Computed values

crystal & space group & theory & atomic volume [Å³ per atom] \\
\hline
EuLuHgCd & I-4m2 & PBE & 27.0 \\